Q: What does r²SCAN give for the point defect N_O in HZO (HfZrO₄) (Pc) (polar o-phase, (001) planes stacked Hf/Zr/Hf/Zr, q = +3, O site with 2 × d(Zr–O) of 2.04–2.16 Å and 1 × d(Hf–O) of 2.13 Å) (remark: such values missed their lab check, which had only other elements)?
A: The initial-state Zr 3d BE shift vs. pristine bulk (one atom, 2.1 Å from defect center) is 0.39 eV, the initial-state Zr 3d BE shift vs. pristine bulk (one atom, 3.1 Å from defect center) is 0.39 eV and the initial-state Zr 3d BE shift vs. pristine bulk (one atom, 3.5 Å from defect center) is 0.58 eV.